Computed values

Cd3Zn2Te5 in R3m by HSEsol => V/N 31.5 A^3/atom